formula, space group, theory, remark, net magnetic moment μ [Bohr magnetons per atom]
MgMnSi, P4/nmm, PBEsol+SOC, -, 0.6
Mn₂Hg₂SeTe₃, P3m1, r2SCAN meta-GGA, not the ground state, 1.2